We ran r2SCAN on neutral Si on the Ta site (Si_Ta) (5-fold site) in tetragonal VTa2C2Si in I4mm, no. 107 (30-atom simulation cell) and found that its avg. 1NN radial relaxation around the defect (+ outward, − inward) is -0.110 Å and its largest atomic shift in the host crystal is 0.171 Å.
We ran r2SCAN on a neutral Sn monovacancy (VSn) in cubic SnPdTi6 in Pm-3, no. 200 (32-atom simulation cell) and found that its avg. 1NN radial relaxation around the defect (+ outward, − inward) is -0.021 Å and its largest atomic shift in the host crystal is 0.021 Å.
When a neutral Pd-on-Ir antisite in Ti3Ir2Pd in P4/mmm (24-atom cell) is calculated with r2SCAN, the avg. 1NN radial relaxation around the defect (+ outward, − inward) is 0.014 Å and the largest atomic shift in the host crystal is 0.141 Å.
We ran r2SCAN on a neutral Pd monovacancy (VPd) (next to 2 Au, 8 Pd and 2 Zn) in tetragonal ZnAuPd6 in P4/mmm, no. 123 (32-atom simulation cell) and found that its avg. 1NN radial relaxation around the defect (+ outward, − inward) is -0.048 Å and its largest atomic shift in the host crystal is 0.126 Å.
When a neutral In monovacancy (VIn) (site 2 of 2) in monoclinic Al3In2BAs6 in Cm, no. 8 (36-atom simulation cell) is calculated with r2SCAN, the avg. 1NN radial relaxation around the defect (+ outward, − inward) is -0.296 Å and the largest atomic shift in the host crystal is 0.448 Å.
When a neutral In monovacancy (VIn) (site 3 of 3) in monoclinic In5P3Sb2 in C2, no. 5 (40-atom simulation cell) is calculated with r2SCAN, the avg. 1NN radial relaxation around the defect (+ outward, − inward) is -0.262 Å and the largest atomic shift in the host crystal is 0.634 Å.
We ran r2SCAN on neutral Ru on the Cu site (RuCu) (4-fold site) in monoclinic Cu2RuO5 in C2/m, no. 12 (32-atom simulation cell) and found that its avg. 1NN radial relaxation around the defect (+ outward, − inward) is 0.035 Å and its largest atomic shift in the host crystal is 0.586 Å.
We ran r2SCAN on neutral Br on the I site (BrI) in monoclinic HgCu2Br3I in Cm, no. 8 (35-atom simulation cell) and found that its avg. 1NN radial relaxation around the defect (+ outward, − inward) is -0.046 Å and its largest atomic shift in the host crystal is 0.073 Å.